{"compound": "magnesium selenite", "space_group": "Pnma", "method": "r²SCAN", "net magnetic moment [μB per atom]": 0.00}